Calculated properties

With PET-MAD-S 1.6 (machine-learned potential), we obtain for cubic PbTiO3 (Pm-3m) (started as Pmmm) a relative total energy (P4mm phase taken as zero) of 26.78 meV per atom.